| compound | symmetry | system | theory | remark | result |
|---|---|---|---|---|---|
| reaction Ru(C6H6)(tmm)* → Ru(CH2C(CH)CH2)(C6H6)* + H* on Ru(0001) precovered with 10.1 O per nm² | - | 1.59 nm² cell, tmm: trimethylenemethane | RPBE//rev-vdW-DF2 | any barrier to entering the layer is left out | apparent activation energy relative to the gas-phase reactant 1.82 eV |
| RhH(CO)4* dissociation to RhH(CO)3* + CO* on CO-precovered Rh(111) (7.9 CO nm⁻²) | - | slab area 1.01 × 10⁻¹⁴ cm² per cell | RPBE//rev-vdW-DF2 | the saddle has no imaginary mode on a rigid slab; the top lies below the separated reactants or products | apparent activation energy relative to the gas-phase reactant 0.00 eV; transition-state energy relative to that on the clean surface, both referenced to the gas phase 1.78 eV |
| bilayer of WSiGeN4 (N-Ge-N-W-N-Si-N from the bottom) on WSi2N4 in AbBcBbA BaAcAaB stacking | - | stacking listed bottom to top, anions in uppercase, layers strained to a common in-plane lattice constant | optB86b-vdW | not checked against measurements | E_VBM − E_vac (top side) -4.614 eV; conduction band edge Ec relative to the vacuum level on the upper side -3.363 eV |
| ferroelectric orthorhombic hafnium(IV) oxide | - | substitutional N on the O site, O site with Hf coordination number 4 and average bond distance 2.18 Å, supercell moment 0 μB for charge +5, 1 μB for charge +4, metastable atomic arrangement for charge +4 | HSE06 | it has rearranged away from the named sites; one charge is never the lowest (negative U); an unsure charge correction; the carrier changes its orbital on the way; a lower structure may be missing; such barriers missed their lab check, and real ones can be far lower | Marcus barrier for electron capture in charge state +5 0.13 eV; classical hole trapping barrier from configuration-coordinate potential energy curves, defect charge +4 before capture 1.62 eV; Marcus activation energy for hole capture by the defect in charge state +4 1.08 eV |
| cubic Y2O3 | Ia-3 | vacancy of O next to a vacancy of Y, charge 0, spin 1/2, on the Y site with 6 O at a mean 2.28 Å, about C1 symmetry, nucleus: O with 4 Y at 2.28 to 2.32 Å, 2.81 Å from the atom with the most spin | r2SCAN on HSE06 geometries | this charge is never the stable one | ¹⁷O CQ 1.19 MHz; atomic spin population (Voronoi partitioning) 0.083 electrons |
| diamond(111), with one H on each top C atom | - | etch step (*C)3CH + Cl(g) → (*C)3C• + HCl(g) (Cl• taking H), 0.88 nm² cell | r2SCAN+rVV10 | the gas has taken charge in one state, which semilocal DFT tends to put too low; without the halogen atom's spin-orbit coupling | zero-point correction to the adsorption energy before reaction 0.01 eV |
| Si on Ga's site with added H near the interface of Al2O3 on GaN(0001) | - | distance from interface 1 0.9 Å, within GaN, (0001) Ga-face in contact with Al2O3 | HISS | one site in one model; the passivant doesn't stay bonded at the defect; not checked against measurements | H binding energy at fixed charge state q = +1 (free-atom reference, positive = bound) -0.38 eV; hydrogen binding energy referenced to the free atom (Fermi energy at the GaN valence-band maximum, positive if favourable) 4.40 eV; H removal energy referenced to the free atom at EF = (Ec + Ev)/2 of GaN (positive if bound) 2.37 eV |
| reaction AlCpCl* → Al(Cp)* + Cl* on Al-terminated NiAl(100) | - | - | harmonic transition-state theory on rev-vdW-DF2 | this method missed its lab check on barriers; an adsorbate's ring lies on the surface, and has nearly left its metal | log10(kf/s⁻¹) at 200 °C 8.6; log10(kf/s⁻¹) at 300 °C 9.3; log10(kf/s⁻¹) at 400 °C 9.9; log10 of the backward rate constant in site⁻¹ s⁻¹ at 300 °C and unit coverages 8.0 |